{"compound": "Cs2CrF6", "system": "slab model of the (110) surface, roughly 13 Å in thickness, outermost F sites occupied by Br", "method": "HSE12", "maximum site-projected spin moment [Bohr magnetons]": 2.431}
{"compound": "MgNbRuAl", "space_group": "F-43m", "system": "(110) surface, 4.4 Å film", "method": "PET-MAD-S 1.6 (machine-learned potential)", "surface energy γ [J m⁻²]": 1.57}